{"formula": "rhombohedral Ti2Co3Sn2", "sg": "R3m", "xc": "r²SCAN", "remark": "another defect is cheaper", "energy of the cheapest swap of two unlike atoms [eV]": 1.71}
{"formula": "manganese metagermanate ilmenite", "xc": "r2SCAN+U", "energy of the cheapest swap of two unlike atoms [eV]": 3.22}
{"formula": "Zr4CuN2", "sg": "Cmcm", "xc": "r²SCAN", "energy of the cheapest swap of two unlike atoms [eV]": 4.07}
{"formula": "Er6MnBi2", "sg": "P-62m", "xc": "r²SCAN", "energy of the cheapest swap of two unlike atoms [eV]": 2.00}
{"formula": "β-Mn-type Mo3Al2C", "xc": "r²SCAN", "energy of the cheapest swap of two unlike atoms [eV]": 0.67}
{"formula": "FeCoSi2", "sg": "P21", "xc": "r²SCAN", "energy of the cheapest swap of two unlike atoms [eV]": 0.06}
{"formula": "tetragonal KMgSb", "sg": "P4/nmm", "xc": "r²SCAN", "energy of the cheapest swap of two unlike atoms [eV]": 3.05}
{"formula": "Fe5CoGa6", "sg": "P2/m", "xc": "r²SCAN", "energy of the cheapest swap of two unlike atoms [eV]": -0.05}
{"formula": "monoclinic Sr3Al2As4", "sg": "C2/c", "xc": "r2SCAN+rVV10", "energy of the cheapest swap of two unlike atoms [eV]": 3.47}
{"formula": "orthorhombic MgIn2GeN4", "sg": "Pmn2_1", "case": "elements: metals", "xc": "r²SCAN", "energy of the cheapest swap of two unlike atoms [eV]": 0.28}
{"formula": "cubic ZrCu2Cd", "sg": "Fm-3m", "xc": "r²SCAN", "energy of the cheapest swap of two unlike atoms [eV]": 0.82}
{"formula": "monoclinic ScV3O9", "sg": "C2/c", "xc": "r²SCAN", "energy of the cheapest swap of two unlike atoms [eV]": 2.48}
{"formula": "hexagonal TiFeGe", "sg": "P-62m", "xc": "r²SCAN", "energy of the cheapest swap of two unlike atoms [eV]": 1.80}
{"formula": "Ag2Ga2Se3S", "sg": "C2", "case": "elements: metals", "xc": "r²SCAN", "energy of the cheapest swap of two unlike atoms [eV]": 1.47}
{"formula": "Sr4SnN4", "sg": "P-1", "xc": "HSE", "energy of the cheapest swap of two unlike atoms [eV]": 2.51}
{"formula": "rock-salt tin(II) telluride", "xc": "r²SCAN", "energy of the cheapest swap of two unlike atoms [eV]": 1.56}